Task: estimate the r2SCAN meta-GGA result for an O atom (of a hydroxyl; neighbours In at 2.19 Å (which has 6 O), In at 2.19 Å (6 O), In at 2.42 Å (3 O); H at 0.983 Å; 0.98 Å from the defect) at interstitial H (charge -1; as a hydroxyl; nearest metals In at 2.6 Å, In at 2.7 Å, Ga at 2.8 Å, In at 2.8 Å and In at 3.0 Å) in melt-quenched amorphous InGaZnO4 (quench rate 270 K/ps) (remark: such values missed their lab check; a learned potential made the glass; metals trap two of the electrons, and in HSE06 such forms are almost never as stable as charge +1; includes a lasting rearrangement of the glass).
Answer: ¹⁷O quadrupole coupling constant (C_Q) -5.60 MHz and electric field gradient asymmetry parameter 0.79